Task: estimate the rVV10 result for a sheet of WMoTe4 in Cm (1 layer).
Answer: electron affinity 3.90 eV

Task: estimate the LDA result for the (010) surface plane of GeSi₃ in Pmc2₁ (d_slab = 6.7 Å, hydrogen termination).
Answer: IP 4.70 eV